compound & symmetry & system & theory & result \\
\hline
ZrGe2O6 & P-31m & - & strained cells' stresses (r²SCAN+rVV10) & longitudinal modulus, as AMSET was given it 410 GPa \\
Au4Pd15Mn & P4/mmm & - & r2SCAN meta-GGA & bulk modulus 173 GPa \\
PtNi4Mg & F-43m & - & r²SCAN, with independent particles & film's extinction coefficient k at 365 nm 3.15; film's refractive index n at 365 nm 1.77 \\
CdAl4As4Se & R3m & - & r2SCAN meta-GGA & calculated band gap 1.94 eV \\
AlSmSrO4 & I4mm & temperature: 300 & HSE06 hybrid DFT & lattice thermal conductivity along c at 300 K by the Boltzmann equation in HSE06 4.72 W/(m K) \\
SiSe & Cmc21 & - & HSE06 hybrid DFT & calculated least direct gap 1.13 eV; calculated band gap with spin-orbit coupling 1.01 eV \\
TaOsSr2O6 & C2/m & - & r²SCAN, with independent particles & film's extinction coefficient k at 365 nm 1.08; film's refractive index n at 365 nm 1.56 \\
Sr2VCl6 & P21/c & - & r2SCAN meta-GGA & shear modulus 14 GPa; Young's modulus 37 GPa \\
InI2 & Pnna & - & r²SCANh & electronic permittivity 4.39; lowest optical vibration at Γ 15 cm⁻¹; highest vibration at Γ, with the longitudinal shift 199 cm⁻¹ \\
GaPd2Te & P21/c & - & r2SCAN meta-GGA & magnetic moment 0.00 μB per atom \\
Sr6Bi3O & Cmc21 & - & r²SCAN+rVV10 & width of the hyperbolic range of photon energy 0.00 eV; chroma C* 4; lightness L* 64; redness a* -2; yellowness b* -3; least plasma energy over polarisations 1.05 eV \\
wurtzite MgTe & P63mc & - & r²SCAN+rVV10 with the gap of HSE06, with independent particles & film's extinction coefficient k at 193 nm 2.15; film's refractive index n at 193 nm 2.05 \\
GaY3O6 & Cmc21 & - & Boltzmann equation in r²SCAN & share of the lattice thermal conductivity that is tunnelling between modes at 300 K by the Boltzmann equation in r2SCAN 7.74 %; ratio of the best direction's lattice thermal conductivity to the worst's at 300 K by the Boltzmann equation in r2SCAN 1.66; lattice thermal conductivity in r2SCAN at 300 K in the worst direction 4.37 W/(m K); mean width of the phonons, as a share of their frequency, at 300 K by the Boltzmann equation in r2SCAN 1.81 %; mean lattice thermal conductivity at 300 K by the Boltzmann equation in r2SCAN 5.73 W/(m K) \\
Zn3Te2Se & Imm2 & - & r²SCAN+rVV10 & calculated band gap 1.61 eV \\
Ru2LiSi & Fm-3m & (1 1 1) surface & r2SCAN meta-GGA & surface energy 2.09 J/m² \\
CdGa4As4S & Cm & - & r²SCAN+rVV10 & density 5.23 g/cm³; energy above competing phases 23 meV/atom; cohesive energy 3.36 eV/atom \\